DFT results

Ge4 S2 Se1 Te1 (Pm, no. 6) by PBE -> calculated band gap 0.74 eV
Au4CoCuSn2 (I4mm) by PBE -> calculated band gap 0.00 eV